At the PBEsol on HSE06 geometries level, a pair made of N-site As and Ga-site Fe in GaN (charge -1, spin 2, about C1 symmetry, nucleus: Ga with 4 N at 1.90 to 1.96 Å, 3.26 Å from the atom with the most spin) (remark: the isotropic part lacks core polarization) shows an isotropic hf interaction constant a of ⁶⁹Ga of 13.6 MHz and a ⁶⁹Ga anisotropic hyperfine parameter b (A∥ = a + 2b) of 0.85 MHz.